r²SCAN predicts that RhMgSc4 (F-43m, No. 216) has a ΔEf of -0.37 eV atom⁻¹.
r²SCAN gives AuAgCuPd (P4mm, No. 99) an elastic constant C11 of 189 GPa, an elastic constant C12 of 111 GPa, an elastic constant C13 of 139 GPa, an elastic constant C33 of 160 GPa, an elastic constant C44 of 66.1 GPa and an elastic constant C66 of 46.5 GPa.
r²SCAN+rVV10 predicts that CuRb4CsO2Se (P4/mmm, No. 123) has a Cu–O nearest-neighbor distance of 1.78 Å, a Rb–O nearest-neighbor distance of 2.80 Å, a Cs–O nearest-neighbor distance of 2.88 Å and a Rb–Se nearest-neighbor distance of 3.68 Å.
r²SCAN predicts that Ba4NbAs4 (P42/nmc) has a TC of 95 K, a TMF of 118 K, a ΘCW of 118 K and a magnon bandwidth of 93 meV.
r²SCAN predicts that GaMgCsF6 (Imma, No. 74) has a Mg quadrupolar coupling constant CQ (absolute value) of 6.67 MHz, a position of the highest-frequency peak in the magnesium NQR spectrum of 2.00 MHz, a Vzz(Ga) of 4.99 ×10²¹ V/m², an EFG asymmetry parameter η at the Ga site of 0.07, a Ga quadrupolar coupling constant CQ (absolute value) of 20.6 MHz and a position of the highest-frequency peak in the gallium NQR spectrum of 10.3 MHz.
r²SCAN gives Mg6RhGa2 (P-62m) an imaginary part of the interband dielectric function at 0.5 eV of 103, an imaginary part of the interband dielectric function at 0.75 eV of 81, an imaginary part of the interband dielectric function at 1 eV of 55, an imaginary part of the interband dielectric function at 1.25 eV of 29, an imaginary part of the interband dielectric function at 1.5 eV of 29 and an imaginary part of the interband dielectric function at 2 eV of 25.
r²SCAN gives D019 GaMn3 (P63/mmc, No. 194) a real relative permittivity (n² − k²) at 633 nm of 0.79 and an absorptive part ε2 of the complex permittivity for 633 nm light of 17.
r²SCAN shifted to the HSE06 gap gives TiLi2Cs2O4 (P-1, No. 2) a direct absorption onset at α = 1 μm⁻¹ of 5.92 eV, a calculated absorption threshold measured from the band-gap energy of 0.34 eV, a direct absorption onset at α = 10 μm⁻¹ of 6.29 eV, an α_direct at λ = 589 nm of 0.00 per μm and a theoretical maximum power conversion efficiency of a 0.5 μm thick solar cell from direct absorption of 0.0 %.